When Be<sub>2</sub>SnGeP<sub>4</sub> (I-4) is calculated with HSE06, the magnetization M is 0.0 μB per atom.
We ran r²SCANh on Ca16TiGe15O48 (P-1) and found that its magnetization M is 0.0 μB per atom.
We ran r²SCAN+rVV10 on CaSn<sub>2</sub>F<sub>6</sub> (P2<sub>1</sub>/c) and found that its magnetization M is 0.0 μB per atom.
We ran r2SCAN on Ti<sub>3</sub>Pt<sub>4</sub>Sb<sub>4</sub> (I-42m) and found that its magnetization M is 0.0 μB per atom.